DFT results

tetragonal NaAgCdGeSe₄ (#82) was studied in vdW-DF3-opt1 (remark: doubtful: the cell and its end members may not have kept one structure), where its mixing enthalpy with respect to I4̄ Na₂CdGeSe₄ and I4̄ Ag₂CdGeSe₄ equals -6.604 meV/atom.